r2SCAN+rVV10 with HSE06 band edges gives Pb on Bi's site in BaBi2O4 (space group C2/m) (site 4i at 0.1 0 0.81, in the growth that favours it most) an E_form (E_F at midgap) of 0.47 eV.

r2SCAN+rVV10 with HSE06 band edges gives O on Se's site in 1T-HfSe2 (space group P-3m1) (in the growth that favours it most) an E_form (E_F at midgap) of 0.63 eV.

r2SCAN with HSE06 band edges predicts that a Br dopant on a S site in tetragonal chalcocite (Cu2S) (in the growth limit that most favours this defect) has an E_form (E_F at midgap) of 1.50 eV.

r2SCAN with HSE06 band edges gives a Li dopant on a Sr site in hexagonal Sr3SbBO3 (space group P63/mmc) (4f site at (1/3, 2/3, 0.61), at the chemical potential limit minimizing the defect formation energy) (remark: further charges may be stable) an E_form (E_F at midgap) of 0.51 eV.

r2SCAN+rVV10 with HSE06 band edges predicts that an As dopant on a Sb site in monoclinic RbSb2 (space group C2/m) (4i site, fractional coordinates 0.43, 0, 0.18, growth regime where this defect forms most readily) has an E_form (E_F at midgap) of 0.02 eV.

r2SCAN with HSE06 band edges predicts that a Li dopant on a Cd site in monoclinic Ag2CdSiSe2S2 (space group C2) (in the growth limit that most favours this defect) has an E_form (E_F at midgap) of 0.11 eV.

r2SCAN with HSE06 band edges predicts that a N antisite on the Ge site in alpha-Ge3N4 (6c position, (x, y, z) = (0.08, 0.51, 0), μ_i fixed by equilibrium with the crystal's decomposition products) (remark: further charges may be stable) has an E_form (E_F at midgap) of 7.41 eV.

r2SCAN+rVV10 with HSE06 band edges gives interstitial As in 2H-WS2 (space group P63/mmc) (in the growth that favours it most) an E_form (E_F at midgap) of 4.74 eV.

r2SCAN with HSE06 band edges gives a P dopant on an As site in monoclinic RhAs2 (space group P21/c) (4e site, x = 0.16, y = 0.13, z = 0.82, in the growth limit that most favours the defect) an E_form (E_F at midgap) of 0.04 eV.

r2SCAN with HSE06 band edges gives a Ge interstitial in orthorhombic Cu2GeS3 (space group Imm2) (in the growth limit that most favours this defect) (remark: further charges may be stable) an E_form (E_F at midgap) of 2.67 eV.

r2SCAN with HSE06 band edges gives Ag vacancy in AgCoO2 (space group P63/mmc) (site 2a at 0 0 0, in the growth that favours it most) (remark: further charges may be stable) an E_form (E_F at midgap) of 0.90 eV.

r2SCAN with HSE06 band edges predicts that a Zn monovacancy in rhombohedral BaZn3V2O8(OH)2 (space group R-3m) (in the growth limit that most favours this defect) (remark: By its imaginary polar vibration the perfect crystal would distort at 0 K, and these numbers are for the undistorted form) has an E_form (E_F at midgap) of 0.99 eV.

r2SCAN+rVV10 with HSE06 band edges predicts that O vacancy in NH4MgPO4·6H2O (space group Pmn21) (site 2a at 0 0.45 0.28, in equilibrium with the phases into which the crystal would decompose) (remark: further charges may be stable) has an E_form (E_F at midgap) of 1.47 eV.

r2SCAN with HSE06 band edges predicts that interstitial H in triclinic SrWON2 (space group P1) (in the growth limit that most favours this defect) has an E_form (E_F at midgap) of 0.56 eV.

r2SCAN+rVV10 with HSE06 band edges gives S on Se's site in γ-InSe (space group R3m) (site 3a at 0 0 0.28, in the growth that favours it most) an E_form (E_F at midgap) of 0.08 eV.

r2SCAN+rVV10 with HSE06 band edges predicts that a Sr dopant on a Rb site in monoclinic Rb3Tl2I5 (space group C2/m) (4i site, fractional coordinates 0.2, 0, 0.8, growth regime where this defect forms most readily) (remark: further charges may be stable) has an E_form (E_F at midgap) of -0.05 eV.

r2SCAN with HSE06 band edges predicts that a Sn dopant on a Bi site in tetragonal LaBiCu2O2S2 (space group P4mm) (in the growth limit that most favours this defect) has an E_form (E_F at midgap) of 1.52 eV.

r2SCAN with HSE06 band edges predicts that a Cu monovacancy in stannite CuZn2GaSe4 (space group I-42m) (in the growth limit that most favours this defect) has an E_form (E_F at midgap) of -0.07 eV.

r2SCAN+rVV10 with HSE06 band edges predicts that a Tm dopant on a Hg site in tetragonal ordered Hg0.25Cd0.75Te (space group P-4m2) (in the growth limit that most favours this defect) has an E_form (E_F at midgap) of 0.89 eV.

r2SCAN+rVV10 with HSE06 band edges gives Br on S's site in Tl4SiS4 (space group Cc) (site 4a at 0.35 0.35 0.63, in the growth that favours it most) an E_form (E_F at midgap) of 0.58 eV.

r2SCAN with HSE06 band edges predicts that an O interstitial in α-SrAl2O4 (in the growth limit that most favours this defect) has an E_form (E_F at midgap) of 2.20 eV.

r2SCAN with HSE06 band edges predicts that interstitial O in wolframite-type MgWO4 (space group P2/c) (in the growth that favours it most) has an E_form (E_F at midgap) of 3.29 eV.

r2SCAN with HSE06 band edges predicts that a Sr dopant on a Rb site in tetragonal RbIO4 (space group I41/a) (atomic chemical potentials pinned by the products of host decomposition) (remark: further charges may be stable) has an E_form (E_F at midgap) of -0.38 eV.

r2SCAN with HSE06 band edges gives a F dopant on a S site in tetragonal AgCuCdSiS4 (space group I-4) (in the growth limit that most favours this defect) an E_form (E_F at midgap) of 1.32 eV.